First-principles data

[r2SCAN meta-GGA] Cs1 Hg2 in Fd-3m, cubic, Sn_{Hg} center, with 6.25% tin (remark: doubtful): density of states within about 0.4 eV of the Fermi level = 0.629 states/eV per atom
[DFT (PBE)] Mg1 O1, (001) surface slab, ~8 Å thick, outermost Mg replaced by Ni: net moment = 0.43 μB per atom
[DFT-LDA] Pb2SSe in R-3m, neutral Se-on-Pb antisite, 28-atom cell, from the pure elements (remark: doubtful: it includes the strain energy of another functional's geometry): defect formation energy = 2.21 eV
[PET-OMat-S (machine-learned potential)] C2 Hf5 N4 V1 in Cm, monoclinic, Ta_{Hf} center (site 3 of 5), 1-in-15 replacement: substitution energy = 1.67 eV
[HSE06 hybrid DFT] K2 Pt1 Si2 in P-3m1, trigonal, (11-20) facet, t_film = 11.5 Å (remark: doubtful: the cells may differ in a second way, such as a distortion that only some of them made, so their differences needn't come from the stated change): theoretical smallest direct gap = 0.211 eV
[DFT (PBEsol)] MnNiF4 in Cmmm (remark: not the ground state): largest spin moment on one atom = 4.571 μB
[PET-OMAD-S (machine-learned potential)] ordered Ge0.5SiSn0.5C in I-4m2, tetragonal: lowest optical phonon at the zone centre (negative if imaginary) = 133.1 cm⁻¹
[DFT (PBEsol)] Co7 Fe9 in Pm-3m, cubic (remark: doubtful): density of states within about 0.4 eV of the Fermi level = 0.711 states/eV per atom
[rev-vdW-DF2] ordered In0.5Al0.5Se0.5Te0.5 in P3m1, trigonal, Co_{In} center (next to 1 Al and 3 Te), 1-in-8 replacement: theoretical gap between filled and empty levels = 0.000 eV
[TPSS] HfZr2Ti2N5 in I4/mmm, Cl substituting for N (next to 1 Ti and 5 Zr), 10% Cl: density of states within about 0.4 eV of the Fermi level = 0.412 states/eV per atom
[DFT (PBEsol)] O8 Si2 Sn1 Ti1 in P3, trigonal (remark: doubtful: the cell and its end members may not have kept one structure): energy of mixing from TiSiO4 and SnSiO4 in the P321 structure = 3.905 meV/atom
[r2SCAN meta-GGA] ordered Mg5Al1.5In0.5 in Cm, monoclinic (remark: doubtful: it includes the strain energy of another functional's geometry): energy of formation = -0.01 eV per atom